DFT results

When a (111) slab of α-iron (7.2 Å film) is calculated with LDA, the magnetic moment is 2.2 μB/atom.
We ran MACE-MPA-0 (machine-learned potential) on a (010) slab of Y2HfGeO7 [Cm, monoclinic] (9.3 Å film) and found that its surface energy γ is 1.2 J m-2.
When the neutral In vacancy (site 4 of 6) in In6GaP2As5 [Cm, monoclinic] (42-atom cell) is calculated with PBEsol, the average outward relaxation of the first-neighbor shell around the defect is -0.289 angstrom and the maximum displacement of a host atom from its unrelaxed position is 0.576 angstrom.
When the neutral Mg vacancy (next to 2 Ca and 10 Mg) in CaMg14Nb [P-6m2, hexagonal] (48-atom cell, from the pure elements) is calculated with r2SCAN (remark: doubtful: it includes the strain energy of another functional's geometry), the E_f is 0.7 eV.
We ran r2SCAN+rVV10 on Sb substituting for Te (site 4 of 5) in W4Se3Te5 [Pm] (20% Sb) and found that its electronic DOS in a window of about ±0.4 eV centered on the Fermi energy is 0.336 states/eV per atom.
When the (010) surface of orthorhombic NiGe [Pnma] (5.2 Å film) is calculated with PBE, the work function is 4.4 eV.
We ran PBEsol on Ga4Sb3As [P-43m] and found that its theoretical density is 5.500 g cm⁻³, its average distance from each atom to its closest neighbor is 2.559 angstrom, its lattice parameter a is 6.010 angstrom, its mean separation ⟨d⟩ between antimony and its 4 closest neighbors is 2.633 angstrom and its mean separation ⟨d⟩ between arsenic and its 4 closest neighbors is 2.514 angstrom.
We ran r2SCAN on a (001) slab of manganese [Fm-3m, cubic] (13.8 Å film) (remark: doubtful) and found that its work function is 4.7 eV. Experiment gives Mn (I-43m) a work function of 4.14 eV (contact potential).
When the (110) surface of ZnTe [F-43m] (13.1 Å film) is calculated with r2SCAN+D4, the theoretical lowest direct bandgap is 2.195 eV. Measurements on bulk ZnTe (F-43m) find a band gap of 2.3 eV (bulk).
We ran PBE on MgCu2SnSe4 [C2/m, monoclinic] and found that its electronic DOS in a window of about ±0.2 eV centered on the Fermi energy is 0.408 states/eV per atom.
We ran PBEsol on K incorporated on the Ba sublattice (site 3 of 3) in Ba4Nb2O9 [P63/m, hexagonal] (1 in 8) and found that its theoretical largest eigenvalue gap in the neighborhood of the Fermi level is 3.889 eV and its theoretical energy gap between occupied and unoccupied states is 0.000 eV.
We ran PBE on a (001) slab of Zr3CN2 [Immm, orthorhombic] (19.5 Å film) and found that its work function is 2.5 eV.